First-principles data

Q: What does HSE06//r2SCAN+rVV10 give for hydroxylated m-HfO2(001) (7.6 bridging OH nm⁻²) after exchange of 5.7 OH nm⁻² for Br (1.05 nm² surface cell)?
A: The E_VBM − E_vac for the upper half of the slab is -7.69 eV and the conduction band minimum of the slab's upper half relative to vacuum is -3.40 eV.

Q: What does HSE06//r2SCAN+rVV10 give for the reconstructed clean β-Ga2O3(010) surface after adsorption of 5.1 HCl molecules per nm² (1.37 nm² surface cell) (remark: a rebuilt layer, which a real surface needn't reach)?
A: The E_VBM − E_vac for the upper half of the slab is -8.64 eV and the conduction band minimum of the slab's upper half relative to vacuum is -3.69 eV.

Q: What does r2SCAN+rVV10 give for (100)-(2×1) Si0.5Ge0.5 with a single H on each dimer atom, after trading 3.3 H per nm² for I (1.23 nm² surface cell) (remark: one random arrangement of the alloy; this method missed its lab check on level shifts)?
A: The E_VBM − E_vac for the upper half of the slab is -5.80 eV and the conduction band minimum of the slab's upper half relative to vacuum is -4.39 eV.

Q: What does HSE06//r2SCAN+rVV10 give for hydroxylated anatase TiO2(001) (4.7 terminal OH nm⁻²) after exchange of 4.7 OH nm⁻² for Br (1.28 nm² surface cell)?
A: The E_VBM − E_vac for the upper half of the slab is -8.01 eV and the conduction band minimum of the slab's upper half relative to vacuum is -5.47 eV.

Task: estimate the HSE06//r2SCAN+rVV10 result for AlN(10-10), with one OH on each top Al and one H on each top N, after adsorbing 6.5 HF per nm² (0.93 nm² surface cell) (remark: a rebuilt layer, which a real surface needn't reach; the starting surface has a lower form).
Answer: E_VBM − E_vac for the upper half of the slab -6.10 eV and conduction band minimum of the slab's upper half relative to vacuum -0.70 eV

Q: What does r2SCAN+rVV10 give for a rearranged form of hydroxylated hexagonal La2O3(0001), with OH (1.20 nm² surface cell)?
A: The E_VBM − E_vac for the upper half of the slab is -4.64 eV and the conduction band minimum of the slab's upper half relative to vacuum is -0.80 eV.

Task: estimate the r2SCAN+rVV10 result for a rearranged form of amorphous Al2O3 with F (1.11 nm² cell) (remark: one patch of a glass that a learned potential made).
Answer: E_VBM − E_vac for the upper half of the slab -8.82 eV and conduction band minimum of the slab's upper half relative to vacuum -3.23 eV

Task: estimate the HSE06//r2SCAN+rVV10 result for a rearranged form of amorphous Si3N4 with NH2 and NH, after adsorbing 0.9 HF per nm² (1.16 nm² cell) (remark: a rebuilt layer, which a real surface needn't reach; one patch of a glass that a learned potential made).
Answer: E_VBM − E_vac for the upper half of the slab -5.54 eV and conduction band minimum of the slab's upper half relative to vacuum -0.81 eV

Q: What does r2SCAN+rVV10 give for the GaN(0001) surface precovered with 3/4 ML OH and 1/4 ML H2O atop Ga, with 5.7 HF per nm² then adsorbed (1.05 nm² surface cell) (remark: a rebuilt layer, which a real surface needn't reach; the polar slab has an unscreened field; the starting surface has a lower form)?
A: The E_VBM − E_vac for the upper half of the slab is -7.06 eV and the conduction band minimum of the slab's upper half relative to vacuum is -3.50 eV.

Q: What does r2SCAN+rVV10 give for hydroxylated rutile SnO2(110), with 4.7 terminal OH and 4.7 bridging OH per nm², after replacing 0.8 OH per nm² by F (1.29 nm² surface cell) (remark: sensitive to the slab's thickness)?
A: The E_VBM − E_vac for the upper half of the slab is -7.64 eV and the conduction band minimum of the slab's upper half relative to vacuum is -5.38 eV.

Q: What does r2SCAN+rVV10 give for the surface formed by adsorbing HF on bare MgO(100) at an areal density of 8.5 nm⁻² (1.41 nm² surface cell) (remark: a rebuilt layer, which a real surface needn't reach)?
A: The E_VBM − E_vac for the upper half of the slab is -5.61 eV and the conduction band minimum of the slab's upper half relative to vacuum is -0.82 eV.

Task: estimate the HSE06//r2SCAN+rVV10 result for the reconstructed fluorinated monoclinic ZrO2(-111) surface bearing F, after replacement of 3.0 O atoms per nm² with 2 F each (1.33 nm² surface cell) (remark: a rebuilt layer, which a real surface needn't reach).
Answer: E_VBM − E_vac for the upper half of the slab -10.12 eV and conduction band minimum of the slab's upper half relative to vacuum -4.36 eV